- InGa2BAs3P (space group Cm, no. 8): HSE06 calculated lowest direct bandgap 0.673 eV
- cubic double perovskite strontium aluminum tantalate: GLLB-SC calculated lowest direct bandgap 6.305 eV
- HfSiC2 (space group P3m1), +0.5% uniaxial strain along [0001]: mBJ calculated lowest direct bandgap 2.020 eV
- ordered Ca2Ta0.5Nb0.5N3 (space group C2, no. 5): HISS calculated lowest direct bandgap 2.858 eV, directionally averaged hole effective mass (harmonic mean) 0.823 m₀